Computed values

r²SCAN with HSE06 band edges predicts that the H interstitial (Hᵢ) in CdZn₄Se₅ (space group I-4m2) (in the growth that favours it most) has a formation energy ΔEf with the Fermi level at the center of the bandgap of 1.82 eV.

r²SCAN predicts that the (100) surface of FeGa₃ (iron trigallide) (space group P4₂/mnm) (terminated by 2 Ga, with FeGa₂ beneath, from the bulk band edges) has an E_vac − E_VBM of 4.58 eV.